Relaxed structures from a DFT study of Si at the Σ5 (310)[001] symmetric tilt grain boundary in bcc Ta

They can include metastable forms and reference structures, such as a clean host or a free molecule. Learned potentials proposed many of the starting structures, and made any amorphous part.

A periodic cell (SiTa152), relaxed in r2SCAN with the first 24 atoms held:
153
Lattice="9.9145 0 0 -3.3048 10.4508 0 0 0 27.0863" pbc="T T T"
Ta 5.351 3.346 0.003
Ta 3.698 8.571 0.003
Ta 8.88 0.221 0.756
Ta 2.652 3.876 0.762
Ta 7.227 5.446 0.756
Ta 1 9.101 0.762
Ta 0.131 5.196 1.032
Ta -1.521 10.422 1.032
Ta 4.112 1.633 1.996
Ta 0.39 2.349 1.955
Ta 2.46 6.859 1.996
Ta -1.262 7.575 1.955
Ta 3.286 4.246 25.09
Ta -0.436 4.962 25.131
Ta 1.633 9.471 25.09
Ta -2.088 10.188 25.131
Ta 0.958 2.584 26.054
Ta -0.695 7.809 26.054
Ta 3.478 1.263 26.324
Ta 8.053 2.833 26.33
Ta 1.826 6.488 26.324
Ta 6.401 8.059 26.33
Ta 6.177 0.733 27.083
Ta 4.524 5.959 27.083
Ta 7.132 2.417 2.046
Ta 5.479 7.641 2.044
Ta 5.135 4.546 2.742
Ta 3.484 9.773 2.741
Ta -1.27 4.46 3.173
Ta -2.926 9.685 3.168
Ta 2.115 4.331 3.303
Ta 0.463 9.557 3.301
Ta 2.078 1.307 4.113
Ta 8.657 1.299 4.093
Ta 0.426 6.522 4.121
Ta 7.007 6.522 4.098
Ta 5.463 1.325 4.271
Ta 3.815 6.545 4.27
Ta 7.038 3.441 5.133
Ta 5.385 8.663 5.128
Ta 0.401 3.366 5.241
Ta 3.796 3.366 5.221
Ta -1.242 8.581 5.224
Ta 2.144 8.581 5.222
Ta 0.436 0.285 6.214
Ta 3.708 0.25 6.247
Ta 7.063 0.291 6.222
Ta -1.212 5.498 6.247
Ta 5.408 5.506 6.229
Ta 2.069 5.465 6.256
Ta 2.075 2.356 7.289
Ta 5.435 2.404 7.272
Ta 8.694 2.366 7.305
Ta 0.449 7.57 7.288
Ta 3.782 7.611 7.26
Ta 7.056 7.588 7.278
Ta 3.707 4.489 8.317
Ta 7.077 4.484 8.313
Ta -1.186 9.659 8.344
Ta 2.066 9.739 8.272
Ta 5.424 9.748 8.272
Ta 0.436 4.409 8.409
Ta 3.691 1.31 9.235
Ta 2.072 6.515 9.259
Ta 7.049 1.347 9.425
Ta 0.46 1.369 9.419
Ta -1.172 6.539 9.408
Ta 5.445 6.563 9.403
Ta 3.728 8.734 10.234
Ta 5.389 3.551 10.261
Ta 7.109 8.656 10.278
Ta 8.677 3.427 10.445
Ta 0.786 8.621 10.628
Ta 2.365 3.226 10.814
Ta 0.434 5.419 11.389
Ta 2.002 0.195 11.454
Ta 8.735 0.289 11.53
Ta 3.543 6.072 11.474
Ta 4.942 1.001 11.584
Ta 6.994 5.552 11.738
Ta -1.116 7.709 12.354
Ta 5.698 8.048 12.455
Ta 7.258 2.57 12.598
Ta 0.169 2.353 12.788
Ta 4.669 3.725 12.801
Ta 3.219 9.258 12.807
Ta 1.431 7.088 13.421
Ta 2.039 4.449 13.494
Ta 0.504 9.683 13.549
Ta 2.803 1.764 13.581
Ta -0.701 5.017 14.131
Ta 4.142 6.376 14.174
Si 7.367 6.864 14.163
Ta -2.304 9.999 14.274
Ta 5.52 1.386 14.424
Ta 8.112 0.15 14.557
Ta 6.259 4.622 14.794
Ta -0.48 7.923 15.497
Ta 1.041 2.792 15.585
Ta 8.017 2.763 15.592
Ta 3.855 3.484 15.605
Ta 2.643 8.649 15.556
Ta 5.927 8.114 15.742
Ta 1.446 5.862 16.177
Ta 3.004 0.602 16.35
Ta 7.777 5.942 16.675
Ta 9.559 0.702 16.773
Ta 6.145 0.822 16.907
Ta 4.367 6.059 16.856
Ta -2.074 9.074 17.65
Ta -0.398 3.933 17.693
Ta 6.103 3.851 17.684
Ta 1.137 9.071 17.75
Ta 4.49 9.163 17.781
Ta 2.722 3.907 17.909
Ta 1.217 1.746 18.718
Ta -0.461 6.975 18.657
Ta 4.429 1.823 18.771
Ta 7.86 1.853 18.815
Ta 2.781 7.068 18.789
Ta 6.171 7.057 18.797
Ta 1.171 4.937 19.835
Ta 7.808 4.93 19.779
Ta 4.538 4.974 19.847
Ta -0.444 10.128 19.759
Ta 2.869 10.188 19.823
Ta 6.185 10.168 19.817
Ta 2.835 2.817 20.837
Ta 1.176 8.044 20.819
Ta -2.084 8.074 20.846
Ta -0.445 2.855 20.88
Ta 6.179 2.858 20.855
Ta 4.53 8.088 20.877
Ta 1.201 0.712 21.862
Ta 4.576 0.718 21.861
Ta -0.473 5.946 21.854
Ta 2.924 5.949 21.879
Ta 7.82 0.801 21.968
Ta 6.18 6.028 21.954
Ta 4.604 3.911 22.806
Ta 2.949 9.14 22.809
Ta 1.221 3.892 22.974
Ta 7.8 3.887 22.997
Ta -0.429 9.113 22.959
Ta 6.156 9.116 22.996
Ta 2.92 1.705 23.786
Ta 1.263 6.937 23.784
Ta -0.47 1.829 23.927
Ta -2.119 7.058 23.921
Ta 5.945 1.923 24.345
Ta 4.293 7.152 24.343
Ta 6.287 5.017 25.036
Ta 4.635 10.242 25.039

A periodic cell (SiTa151), relaxed in r2SCAN with the first 24 atoms held:
152
Lattice="9.9145 0 0 -3.3048 10.4508 0 0 0 27.0863" pbc="T T T"
Ta 5.351 3.346 0.003
Ta 3.698 8.571 0.003
Ta 8.88 0.221 0.756
Ta 2.652 3.876 0.762
Ta 7.227 5.446 0.756
Ta 1 9.101 0.762
Ta 0.131 5.196 1.032
Ta -1.521 10.422 1.032
Ta 4.112 1.633 1.996
Ta 0.39 2.349 1.955
Ta 2.46 6.859 1.996
Ta -1.262 7.575 1.955
Ta 3.286 4.246 25.09
Ta -0.436 4.962 25.131
Ta 1.633 9.471 25.09
Ta -2.088 10.188 25.131
Ta 0.958 2.584 26.054
Ta -0.695 7.809 26.054
Ta 3.478 1.263 26.324
Ta 8.053 2.833 26.33
Ta 1.826 6.488 26.324
Ta 6.401 8.059 26.33
Ta 6.177 0.733 27.083
Ta 4.524 5.959 27.083
Ta 7.116 2.42 2.052
Ta 5.461 7.638 2.057
Ta 5.106 4.555 2.752
Ta 3.457 9.781 2.754
Ta -1.299 4.464 3.184
Ta -2.95 9.69 3.18
Ta 2.082 4.338 3.32
Ta 0.431 9.564 3.312
Ta 8.615 1.308 4.109
Ta 0.386 6.53 4.136
Ta 6.97 6.523 4.114
Ta 2.035 1.311 4.155
Ta 5.412 1.337 4.297
Ta 3.763 6.551 4.298
Ta 5.336 8.674 5.136
Ta 6.972 3.452 5.164
Ta 2.083 8.601 5.247
Ta 0.343 3.364 5.271
Ta 3.728 3.371 5.263
Ta -1.299 8.591 5.253
Ta 6.981 0.306 6.246
Ta 3.63 0.247 6.286
Ta 0.375 0.292 6.252
Ta -1.296 5.493 6.271
Ta 1.988 5.468 6.289
Ta 5.339 5.51 6.258
Ta 5.294 2.403 7.325
Ta 8.604 2.393 7.343
Ta 0.343 7.579 7.323
Ta 3.7 7.638 7.267
Ta 6.985 7.592 7.315
Ta 1.995 2.362 7.38
Ta 1.945 9.753 8.35
Ta 5.347 9.766 8.282
Ta 0.325 4.423 8.437
Ta 3.629 4.506 8.38
Ta 6.927 4.494 8.396
Ta -1.264 9.673 8.424
Ta 1.947 6.539 9.265
Ta 3.565 1.345 9.445
Ta 6.963 1.423 9.401
Ta 5.315 6.602 9.393
Ta 0.322 1.353 9.503
Ta -1.282 6.531 9.456
Ta 3.683 8.774 10.209
Ta 7.008 8.634 10.336
Ta 8.581 3.417 10.52
Ta 5.139 3.493 10.453
Ta 2.017 3.39 10.61
Ta 0.592 8.429 10.785
Ta 5.262 0.524 11.378
Ta 1.864 0.151 11.516
Ta 0.281 5.404 11.517
Ta 3.366 6.12 11.526
Ta 6.806 5.547 11.59
Ta 8.471 0.378 11.691
Ta 5.706 8.098 12.559
Ta 6.96 2.864 12.73
Ta 0.211 2.4 12.809
Ta -1.479 7.551 12.803
Ta 3.079 8.882 12.785
Si 4.763 4.303 12.954
Ta 3.2 1.919 13.198
Ta 0.4 9.628 13.485
Ta 2.196 4.426 13.577
Ta 1.241 6.974 13.573
Ta 5.757 0.925 14.144
Ta -0.532 4.882 14.339
Ta 4.076 6.573 14.268
Ta -2.231 10.255 14.253
Ta 6.647 5.409 14.496
Ta 4.879 10.284 14.59
Ta 4.694 3.217 15.415
Ta 1.31 2.716 15.51
Ta 7.928 2.79 15.485
Ta -0.519 7.995 15.585
Ta 6.308 8.039 15.569
Ta 2.483 8.693 15.567
Ta 3.258 0.643 16.143
Ta 1.443 5.925 16.391
Ta 9.63 0.753 16.69
Ta 6.239 0.867 16.786
Ta 7.995 5.949 16.765
Ta 4.577 6.03 16.811
Ta -0.291 3.872 17.611
Ta 2.957 3.874 17.59
Ta 6.314 3.913 17.659
Ta 4.596 9.133 17.667
Ta -1.967 9.152 17.659
Ta 1.2 9.141 17.821
Ta 1.349 1.808 18.623
Ta 4.561 1.873 18.696
Ta -0.342 6.997 18.699
Ta 2.901 7.081 18.732
Ta 7.948 1.854 18.759
Ta 6.265 7.082 18.78
Ta 1.317 4.924 19.707
Ta 7.909 4.948 19.778
Ta 4.606 4.96 19.751
Ta -0.375 10.178 19.781
Ta 2.972 10.216 19.799
Ta 6.252 10.178 19.765
Ta 2.915 2.834 20.783
Ta -0.35 2.872 20.817
Ta 6.25 2.878 20.829
Ta 1.256 8.061 20.805
Ta 4.594 8.098 20.832
Ta -2.027 8.094 20.852
Ta 1.249 0.741 21.828
Ta 4.636 0.744 21.837
Ta -0.393 5.955 21.83
Ta 2.979 5.95 21.819
Ta 7.887 0.814 21.932
Ta 6.217 6.033 21.932
Ta 4.644 3.921 22.792
Ta 2.993 9.151 22.797
Ta 1.271 3.904 22.933
Ta 7.847 3.906 22.971
Ta -0.385 9.134 22.955
Ta 6.189 9.127 22.977
Ta 2.952 1.71 23.771
Ta 1.301 6.932 23.77
Ta -0.431 1.846 23.897
Ta -2.093 7.064 23.905
Ta 5.965 1.93 24.332
Ta 4.31 7.154 24.335
Ta 6.307 5.025 25.031
Ta 4.657 10.254 25.03

A periodic cell (SiTa151), relaxed in r2SCAN with the first 24 atoms held:
152
Lattice="9.9145 0 0 -3.3048 10.4508 0 0 0 27.0863" pbc="T T T"
Ta 5.351 3.346 0.003
Ta 3.698 8.571 0.003
Ta 8.88 0.221 0.756
Ta 2.652 3.876 0.762
Ta 7.227 5.446 0.756
Ta 1 9.101 0.762
Ta 0.131 5.196 1.032
Ta -1.521 10.422 1.032
Ta 4.112 1.633 1.996
Ta 0.39 2.349 1.955
Ta 2.46 6.859 1.996
Ta -1.262 7.575 1.955
Ta 3.286 4.246 25.09
Ta -0.436 4.962 25.131
Ta 1.633 9.471 25.09
Ta -2.088 10.188 25.131
Ta 0.958 2.584 26.054
Ta -0.695 7.809 26.054
Ta 3.478 1.263 26.324
Ta 8.053 2.833 26.33
Ta 1.826 6.488 26.324
Ta 6.401 8.059 26.33
Ta 6.177 0.733 27.083
Ta 4.524 5.959 27.083
Ta 7.123 2.435 2.041
Ta 5.464 7.65 2.057
Ta 5.108 4.574 2.75
Ta 3.464 9.796 2.758
Ta -1.295 4.487 3.177
Ta -2.939 9.709 3.182
Ta 2.087 4.348 3.321
Ta 0.438 9.569 3.311
Ta 2.058 1.334 4.142
Ta 8.633 1.348 4.092
Ta 6.974 6.555 4.115
Ta 0.386 6.549 4.156
Ta 5.419 1.38 4.282
Ta 3.765 6.579 4.306
Ta 5.333 8.717 5.13
Ta 6.988 3.51 5.155
Ta 0.37 3.405 5.269
Ta 3.749 3.409 5.274
Ta -1.288 8.623 5.281
Ta 2.071 8.624 5.251
Ta 0.411 0.348 6.215
Ta 6.96 0.361 6.181
Ta 3.671 0.283 6.289
Ta 1.993 5.503 6.31
Ta -1.278 5.574 6.267
Ta 5.36 5.577 6.272
Ta 5.347 2.449 7.314
Ta 8.646 2.449 7.31
Ta 3.683 7.667 7.252
Ta 2.051 2.372 7.39
Ta 0.344 7.619 7.4
Ta 6.978 7.703 7.354
Ta 5.246 9.879 8.136
Ta 3.641 4.523 8.35
Ta 7.04 4.613 8.358
Ta 1.985 9.768 8.377
Ta 0.369 4.483 8.462
Ta -1.205 9.705 8.45
Ta 1.999 6.538 9.305
Ta 7.019 1.418 9.371
Ta 5.411 6.591 9.43
Ta 0.414 1.294 9.455
Ta 3.662 1.321 9.477
Ta -1.424 6.923 9.81
Si 6.679 8.926 9.98
Ta 5.338 3.508 10.208
Ta 3.771 8.764 10.229
Ta 8.735 3.413 10.372
Ta 2.135 3.337 10.65
Ta 0.874 8.37 10.974
Ta -1.42 10.128 11.441
Ta 5.351 0.587 11.52
Ta 0.308 5.383 11.524
Ta 3.482 6.018 11.48
Ta 8.612 0.284 11.602
Ta 6.845 5.422 11.771
Ta 5.975 7.999 12.27
Ta 7.398 2.749 12.552
Ta 4.723 3.656 12.736
Ta 0.25 2.259 12.774
Ta -1.325 7.447 12.94
Ta 3.327 8.848 12.861
Ta 2.938 1.642 13.373
Ta 2.126 4.317 13.489
Ta 1.401 6.93 13.601
Ta 0.59 9.56 13.626
Ta 4.177 6.326 14.122
Ta 5.747 1.242 14.237
Ta -0.561 4.852 14.327
Ta -2.161 10.049 14.298
Ta 4.936 10.392 14.523
Ta 6.504 4.918 14.612
Ta 6.249 7.959 15.422
Ta 4.165 3.411 15.495
Ta 1.226 2.672 15.56
Ta 7.976 2.715 15.558
Ta 2.743 8.562 15.595
Ta -0.384 7.9 15.654
Ta 3.184 0.594 16.29
Ta 1.595 5.738 16.264
Ta 9.623 0.664 16.7
Ta 7.935 5.898 16.689
Ta 6.201 0.774 16.802
Ta 4.552 6.015 16.77
Ta -0.316 3.838 17.645
Ta -1.996 9.048 17.62
Ta 6.239 3.844 17.657
Ta 4.633 9.077 17.671
Ta 2.883 3.802 17.815
Ta 1.236 9.047 17.784
Ta 1.297 1.698 18.672
Ta -0.367 6.937 18.665
Ta 2.906 7.018 18.735
Ta 4.55 1.789 18.751
Ta 7.921 1.793 18.766
Ta 6.26 7 18.75
Ta 1.269 4.884 19.768
Ta 4.613 4.926 19.799
Ta 7.891 4.884 19.773
Ta -0.373 10.1 19.758
Ta 2.956 10.145 19.796
Ta 6.241 10.115 19.768
Ta -0.378 2.816 20.84
Ta 2.9 2.785 20.806
Ta 6.244 2.829 20.84
Ta -2.03 8.044 20.831
Ta 1.25 8.011 20.806
Ta 4.592 8.048 20.832
Ta 1.245 0.688 21.834
Ta 4.626 0.693 21.845
Ta -0.412 5.92 21.831
Ta 2.972 5.923 21.845
Ta 7.873 0.768 21.936
Ta 6.224 5.996 21.937
Ta 4.639 3.893 22.803
Ta 2.987 9.115 22.802
Ta 1.26 3.876 22.949
Ta -0.393 9.098 22.949
Ta 7.837 3.873 22.978
Ta 6.186 9.096 22.977
Ta 2.946 1.693 23.772
Ta 1.294 6.917 23.772
Ta -0.441 1.821 23.906
Ta -2.092 7.047 23.907
Ta 5.961 1.913 24.339
Ta 4.31 7.139 24.339
Ta 6.304 5.014 25.03
Ta 4.653 10.239 25.032

A periodic cell (SiTa151), relaxed in r2SCAN with the first 24 atoms held:
152
Lattice="9.9145 0 0 -3.3048 10.4508 0 0 0 27.0863" pbc="T T T"
Ta 5.351 3.346 0.003
Ta 3.698 8.571 0.003
Ta 8.88 0.221 0.756
Ta 2.652 3.876 0.762
Ta 7.227 5.446 0.756
Ta 1 9.101 0.762
Ta 0.131 5.196 1.032
Ta -1.521 10.422 1.032
Ta 4.112 1.633 1.996
Ta 0.39 2.349 1.955
Ta 2.46 6.859 1.996
Ta -1.262 7.575 1.955
Ta 3.286 4.246 25.09
Ta -0.436 4.962 25.131
Ta 1.633 9.471 25.09
Ta -2.088 10.188 25.131
Ta 0.958 2.584 26.054
Ta -0.695 7.809 26.054
Ta 3.478 1.263 26.324
Ta 8.053 2.833 26.33
Ta 1.826 6.488 26.324
Ta 6.401 8.059 26.33
Ta 6.177 0.733 27.083
Ta 4.524 5.959 27.083
Ta 7.129 2.415 2.052
Ta 5.479 7.64 2.056
Ta 5.126 4.545 2.748
Ta 3.485 9.767 2.76
Ta -1.277 4.461 3.178
Ta -2.919 9.688 3.187
Ta 2.122 4.323 3.319
Ta 0.462 9.556 3.31
Ta 8.662 1.303 4.107
Ta 0.44 6.535 4.127
Ta 7 6.519 4.11
Ta 2.092 1.308 4.16
Ta 5.455 1.319 4.286
Ta 3.813 6.536 4.3
Ta 7.022 3.44 5.154
Ta 2.155 8.6 5.243
Ta 5.387 8.665 5.152
Ta 0.429 3.361 5.255
Ta 3.798 3.36 5.292
Ta -1.247 8.606 5.253
Ta 7.055 0.292 6.25
Ta -1.204 5.509 6.205
Ta 0.465 0.282 6.267
Ta 3.722 0.264 6.312
Ta 2.073 5.465 6.3
Ta 5.394 5.49 6.286
Ta 5.414 2.382 7.349
Ta 8.727 2.36 7.283
Ta 0.417 7.605 7.274
Ta 3.784 7.605 7.299
Ta 7.049 7.583 7.311
Ta 2.132 2.361 7.411
Ta 7.09 4.506 8.262
Ta 5.449 9.683 8.304
Ta 0.427 4.414 8.375
Ta 2.026 9.744 8.374
Ta 3.754 4.442 8.506
Ta -1.183 9.681 8.451
Ta 1.966 6.542 9.202
Ta 7.147 1.248 9.362
Ta -1.203 6.574 9.382
Ta 0.464 1.293 9.45
Ta 3.719 1.43 9.514
Ta 5.356 6.512 9.469
Si 5.745 3.296 10.158
Ta 8.708 3.353 10.333
Ta 3.686 8.74 10.286
Ta 7.058 8.575 10.391
Ta 2.069 3.414 10.681
Ta 0.696 8.495 10.935
Ta 2.01 0.138 11.488
Ta 5.355 0.641 11.539
Ta 7.046 5.414 11.488
Ta 0.156 5.477 11.486
Ta 8.706 0.168 11.588
Ta 3.034 6.273 11.552
Ta 4.623 4.05 12.401
Ta 7.255 2.768 12.537
Ta 5.567 7.604 12.461
Ta 0.146 2.321 12.741
Ta -1.543 7.663 12.844
Ta 3.186 8.963 12.947
Ta 2.908 1.875 13.392
Ta 1.926 4.431 13.47
Ta 1.123 7.081 13.617
Ta 0.483 9.739 13.667
Ta 3.808 6.342 14.242
Ta 5.594 1.514 14.257
Ta -0.759 4.973 14.26
Ta -2.284 10.235 14.293
Ta 8.071 0.177 14.51
Ta 6.335 5.151 14.465
Ta 4.005 3.6 15.424
Ta 6.018 8.11 15.379
Ta 1.077 2.783 15.542
Ta 7.833 2.871 15.53
Ta -0.613 8.024 15.615
Ta 2.667 8.548 15.664
Ta 3.017 0.75 16.323
Ta 1.41 5.824 16.263
Ta 9.51 0.766 16.686
Ta 7.767 5.978 16.656
Ta 6.078 0.85 16.802
Ta 4.458 6.114 16.81
Ta -0.446 3.933 17.636
Ta 6.121 3.916 17.624
Ta -2.114 9.145 17.61
Ta 1.097 9.132 17.738
Ta 4.527 9.172 17.685
Ta 2.769 3.894 17.798
Ta -0.466 7.01 18.646
Ta 1.208 1.783 18.659
Ta 4.447 1.871 18.746
Ta 2.785 7.093 18.733
Ta 7.818 1.873 18.757
Ta 6.166 7.08 18.756
Ta -0.456 10.166 19.745
Ta 1.176 4.948 19.758
Ta 4.535 4.991 19.789
Ta 7.803 4.956 19.758
Ta 2.864 10.21 19.784
Ta 6.159 10.19 19.761
Ta 2.822 2.84 20.798
Ta -0.451 2.872 20.834
Ta 6.178 2.884 20.83
Ta -2.097 8.097 20.824
Ta 1.172 8.063 20.8
Ta 4.52 8.106 20.83
Ta 1.189 0.731 21.832
Ta 4.572 0.737 21.834
Ta -0.47 5.964 21.825
Ta 2.918 5.968 21.837
Ta 7.815 0.818 21.933
Ta 6.169 6.045 21.939
Ta 4.596 3.927 22.788
Ta 2.946 9.152 22.791
Ta 1.219 3.907 22.949
Ta -0.433 9.129 22.944
Ta 7.797 3.902 22.973
Ta 6.146 9.127 22.975
Ta 2.915 1.717 23.77
Ta 1.262 6.942 23.771
Ta -0.467 1.843 23.904
Ta -2.119 7.068 23.906
Ta 5.935 1.936 24.339
Ta 4.286 7.16 24.334
Ta 6.288 5.022 25.028
Ta 4.639 10.251 25.033

A periodic cell (SiTa151), relaxed in r2SCAN with the first 24 atoms held:
152
Lattice="9.9145 0 0 -3.3048 10.4508 0 0 0 27.0863" pbc="T T T"
Ta 5.351 3.346 0.003
Ta 3.698 8.571 0.003
Ta 8.88 0.221 0.756
Ta 2.652 3.876 0.762
Ta 7.227 5.446 0.756
Ta 1 9.101 0.762
Ta 0.131 5.196 1.032
Ta -1.521 10.422 1.032
Ta 4.112 1.633 1.996
Ta 0.39 2.349 1.955
Ta 2.46 6.859 1.996
Ta -1.262 7.575 1.955
Ta 3.286 4.246 25.09
Ta -0.436 4.962 25.131
Ta 1.633 9.471 25.09
Ta -2.088 10.188 25.131
Ta 0.958 2.584 26.054
Ta -0.695 7.809 26.054
Ta 3.478 1.263 26.324
Ta 8.053 2.833 26.33
Ta 1.826 6.488 26.324
Ta 6.401 8.059 26.33
Ta 6.177 0.733 27.083
Ta 4.524 5.959 27.083
Ta 7.124 2.413 2.054
Ta 5.472 7.64 2.052
Ta 3.472 9.774 2.748
Ta 5.124 4.546 2.752
Ta -1.282 4.457 3.18
Ta -2.93 9.684 3.18
Ta 2.103 4.331 3.312
Ta 0.454 9.558 3.312
Ta 2.064 1.301 4.132
Ta 8.645 1.294 4.11
Ta 0.41 6.521 4.135
Ta 6.991 6.52 4.107
Ta 5.446 1.322 4.288
Ta 3.793 6.546 4.286
Ta 7.018 3.434 5.144
Ta 5.363 8.663 5.147
Ta 3.771 3.361 5.243
Ta -1.262 8.577 5.249
Ta 2.121 8.58 5.24
Ta 0.384 3.355 5.255
Ta 7.036 0.277 6.249
Ta 5.377 5.505 6.243
Ta 3.692 0.239 6.277
Ta 0.416 0.27 6.251
Ta -1.241 5.49 6.252
Ta 2.027 5.458 6.278
Ta 2.048 2.344 7.329
Ta 8.674 2.349 7.321
Ta 5.406 2.388 7.291
Ta 0.398 7.564 7.323
Ta 3.727 7.614 7.289
Ta 7.027 7.593 7.318
Ta 3.657 4.497 8.338
Ta 7.034 4.485 8.313
Ta 2.005 9.717 8.328
Ta 5.396 9.714 8.321
Ta 0.402 4.403 8.431
Ta -1.212 9.645 8.405
Ta 3.668 1.303 9.285
Ta 1.954 6.531 9.317
Ta 7.036 1.306 9.447
Ta 5.379 6.574 9.381
Ta 0.419 1.312 9.451
Ta -1.267 6.553 9.479
Ta 5.35 3.496 10.245
Ta 3.63 8.705 10.279
Ta 8.67 3.399 10.402
Ta 7.076 8.631 10.39
Ta 2.271 3.246 10.775
Ta 0.576 8.554 10.773
Ta 3.492 6.003 11.425
Ta 1.999 0.191 11.501
Ta 0.251 5.434 11.478
Ta 8.74 0.174 11.599
Ta 4.984 0.921 11.607
Ta 6.83 5.526 11.706
Si 5.477 7.806 12.236
Ta 7.291 2.604 12.537
Ta 0.175 2.355 12.776
Ta 4.69 3.753 12.787
Ta -1.54 7.69 12.804
Ta 3.272 9.148 12.881
Ta 1.309 7.111 13.446
Ta 2.019 4.473 13.471
Ta 2.853 1.822 13.58
Ta 0.494 9.697 13.62
Ta 4.092 6.387 14.075
Ta -0.701 5.082 14.224
Ta 5.586 1.448 14.413
Ta -2.247 10.233 14.351
Ta 8.104 0.171 14.598
Ta 6.42 4.886 14.634
Ta 6.142 8.093 15.343
Ta 3.965 3.608 15.537
Ta 1.079 2.845 15.589
Ta 7.982 2.828 15.565
Ta -0.488 7.999 15.555
Ta 2.747 8.564 15.559
Ta 1.521 5.88 16.17
Ta 3.035 0.722 16.394
Ta 7.841 6.012 16.651
Ta 4.494 6.157 16.746
Ta 9.586 0.753 16.753
Ta 6.2 0.817 16.89
Ta 6.155 3.906 17.621
Ta -2.056 9.113 17.603
Ta -0.377 3.964 17.675
Ta 1.18 9.117 17.707
Ta 4.598 9.141 17.67
Ta 2.788 3.936 17.86
Ta -0.414 7.023 18.64
Ta 1.256 1.781 18.704
Ta 2.838 7.096 18.716
Ta 6.212 7.068 18.748
Ta 4.485 1.864 18.756
Ta 7.881 1.875 18.795
Ta -0.406 10.155 19.737
Ta 1.214 4.963 19.799
Ta 4.579 5.003 19.798
Ta 7.834 4.956 19.759
Ta 2.906 10.197 19.79
Ta 6.208 10.181 19.78
Ta 2.864 2.844 20.816
Ta 6.203 2.882 20.835
Ta -2.061 8.097 20.82
Ta 1.208 8.065 20.799
Ta 4.556 8.105 20.827
Ta -0.419 2.873 20.857
Ta 1.221 0.728 21.839
Ta 4.597 0.732 21.838
Ta -0.448 5.969 21.832
Ta 2.949 5.973 21.847
Ta 7.838 0.813 21.942
Ta 6.194 6.045 21.937
Ta 4.62 3.926 22.798
Ta 2.965 9.149 22.793
Ta -0.414 9.127 22.944
Ta 1.239 3.91 22.959
Ta 7.814 3.902 22.979
Ta 6.166 9.127 22.976
Ta 2.93 1.714 23.777
Ta 1.277 6.941 23.774
Ta -0.458 1.84 23.91
Ta -2.106 7.069 23.906
Ta 5.948 1.93 24.339
Ta 4.296 7.158 24.337
Ta 6.296 5.025 25.031
Ta 4.645 10.248 25.035
